Calculated properties

the Σ57 (445)[1-10] symmetric tilt grain boundary in fcc Ir was studied in r2SCAN, where its shortest Ir-Ir distance equals 2.55 Å.